Formula	Space group	System	Functional	Mean NN distance [Å]	Minimum first-shell distance around La [Å]	Longest La bond length in the first coordination shell [Å]
rhombohedral LaGaO3	R-3c	+1.5% biaxial strain in the (0001) plane, other dimensions held	GGA-PBEsol	2.082	2.413	2.413